DFT (r2SCAN) gives the hcp Zr (21-31) twin boundary (remark: may depend on the cell's size) a shortest Zr-Zr distance of 2.76 Å.